ScRhAu2 [P4/mmm, #123] | LDA | softest optical mode frequency at q = 0 (negative if unstable) 101.5 cm^-1
Pb2AlTaO6 [Fm-3m] | r²SCAN | softest optical mode frequency at q = 0 (negative if unstable) 28.75 cm^-1